polar orthorhombic (Pca21) Hf0.5Zr0.5O2 with Gd on 6.25% of the cation sites and compensating vacancies on 1.56% of the O sites, (111) film at -3% biaxial strain, one quasi-random Hf15Zr15Gd2O63 cell; r²SCAN+rVV10 (remark: not checked against measurements); a lattice parameter 5.194 angstrom; unit-cell parameter b 5.013 angstrom; lattice constant c 5.064 angstrom
non-crystalline In–Ga–Zn oxide with [In]:[Ga]:[Zn] = 1:1:4, O atom (bonded to 1 In and 2 Ga; 3.02 Å from the defect) at an O vacancy holding one H (charge +1; as H on metal; the missing O was bonded to 1 Ga and 2 Zn; nearest metals Zn at 1.9 Å, Ga at 1.9 Å, Zn at 2.3 Å, Zn at 3.5 Å and In at 3.6 Å); r2SCAN (remark: not checked against measurements; a learned potential made the glass; without the cell's charged background, about 0.2 eV higher per unit of positive charge; with the core hole its sign may differ); initial-state O 1s core-level shift (CLS) from the mean O binding energy in the defect-free film 0.10 eV; initial-state O 1s core-level shift (CLS) from the same atom's binding energy in the pristine structure 0.20 eV